Compound	Space group	Theory	Volume [Å³/atom]
W₅Mo₄Cr intermetallic	P4/mmm	r2SCAN meta-GGA	15.4
MgCu₆Al₂ intermetallic	C2/c	r2SCAN meta-GGA	12.8
RbTlZnI4	P21/m	r2SCAN+rVV10	40.2
Sc₆GeSi₂Se₃	C2/m	r2SCAN meta-GGA	20.7